{"compound": "wurtzite AlN with 2.08% Si on the cation sublattice and 2.08% C on the anion sublattice", "system": "cell and ions relaxed to zero stress, single Al47SiCN47 SQS cell", "method": "DFT (LDA)", "stiffened longitudinal acoustic velocity along c [km/s]": 10.99}
{"compound": "AlN (wurtzite), Er content 4.17% of cation sites", "system": "cell and ions relaxed to zero stress, single Al46Er2N48 SQS cell", "method": "DFT (LDA)", "stiffened longitudinal acoustic velocity along c [km/s]": 10.05}
{"compound": "wurtzite GaN with 16.7% Zn and 16.7% Sn on the cation sublattice", "system": "cell and ions relaxed to zero stress, single Ga32Zn8Sn8N48 SQS cell", "method": "DFT (PBEsol)", "remark": "not checked against measurements; the gap is narrow, which makes responses unsure", "stiffened longitudinal acoustic velocity along c [km/s]": 7.27}
{"compound": "wurtzite AlN with Zn on 8.33% of the cation sites and O on 8.33% of the anion sites", "system": "stress-free, one quasi-random Al44Zn4N44O4 cell", "method": "DFT (PBEsol)", "stiffened longitudinal acoustic velocity along c [km/s]": 10.28}